First-principles data

[the bands' velocities (r2SCAN, with PBEsol's spin-orbit correction)] Rb2AuCd [R3m]: plasma energy in r2SCAN = 3.77 eV
[r2SCAN] Cu4AuAl [C2/m]: plasma energy in r2SCAN = 8.17 eV, resistivity at 300 K of a square wire 8 nm wide in r2SCAN = 13.6 μΩ cm, phonon-limited resistivity at 77 K by Ziman's formula in r2SCAN = 0.85 μΩ cm, Drude lifetime of the electrons at 300 K in r2SCAN = 15.3 fs, rise of the phonon-limited resistivity with temperature at 300 K in r2SCAN = 0.357 % per K, ratio of the highest to the lowest resistivity by direction in r2SCAN = 1.08
[r2SCAN] Li2NiGa [F-43m]: plasma energy in r2SCAN = 6.93 eV, resistivity at 300 K of a square wire 8 nm wide in r2SCAN = 19.3 μΩ cm, phonon-limited resistivity at 77 K by Ziman's formula in r2SCAN = 1.19 μΩ cm, Drude lifetime of the electrons at 300 K in r2SCAN = 12.4 fs, rise of the phonon-limited resistivity with temperature at 300 K in r2SCAN = 0.380 % per K, ratio of the highest to the lowest resistivity by direction = 1.00
[r2SCAN] Zr3ZnO [Cmcm]: plasma energy in r2SCAN = 3.47 eV, resistivity at 300 K of a square wire 8 nm wide in r2SCAN = 33.8 μΩ cm, phonon-limited resistivity at 77 K by Ziman's formula in r2SCAN = 8.37 μΩ cm, Drude lifetime of the electrons at 300 K in r2SCAN = 7.4 fs, rise of the phonon-limited resistivity with temperature at 300 K = 0.367 % per K, ratio of the highest to the lowest resistivity by direction in r2SCAN = 5.52